- TlTh2Te6 in Immm: GGA-PBEsol volume per atom 34.4 Å³ per atom
- Rb2HgSe2 in Ibam: GGA-PBE volume per atom 37.2 Å³ per atom